DFT results

the reaction Ru(tmm)(CO)3* → Ru(CO)3* + tmm* on Ru(0001) precovered with 3.1 tmm per nm², 1.59 nm² cell, tmm: trimethylenemethane by harmonic transition-state theory on rev-vdW-DF2 (remark: this method missed its lab check on clean surfaces' barriers; only an estimate, as no saddle converged; may be too fast, as any rise to the separated fragments isn't counted) -> log10 of the forward rate constant in s⁻¹ at 200 °C -14.0, log10 of the forward rate constant in s⁻¹ at 300 °C -10.0, log10 of the forward rate constant in s⁻¹ at 400 °C -7.2, log10 of the unblocked reaction probability per gas-surface encounter at 300 °C (no blocking by the layer) -23.3
surface reaction MoOCl3(ads) + Zn(ads) → MoOCl2(ads) + ZnCl(ads) on Mo(110) by harmonic transition-state theory on r²SCAN+rVV10//rev-vdW-DF2 (remark: the same calculation in rev-vdW-DF2 missed its lab check on barriers; only an estimate, as no saddle converged) -> log10 k_fwd (s⁻¹ per site, unit coverages) at 200 °C 5.1, log10 k_fwd (s⁻¹ per site, unit coverages) at 300 °C 6.5, log10 k_fwd (s⁻¹ per site, unit coverages) at 400 °C 7.4, log10 of the site-normalized backward rate constant in s⁻¹ at unit coverages, 300 °C 8.9